According to r2SCAN+rVV10, MgHg2CdTe4 [I-42m] has a calculated density of 6.34 g/cc, an E_compound − E_competing phases of 11 meV per atom and a cohesion energy of 2.29 eV atom⁻¹.